an O vacancy near the interface of amorphous HfO2 on monolayer MoS2 (4.3 Å into the amorphous HfO2 from interface 2, at a site bonded to 4 Hf) was studied in r2SCAN+rVV10 (remark: one site in one model; one charge is only metastable; includes a wider rearrangement of the stack; not converged with the cell's size; a lower structure may be missing; the same calculation in HSE06 missed its lab check), where its (+2/+1) charge transition level above the VBM of monolayer MoS2 equals 3.16 eV.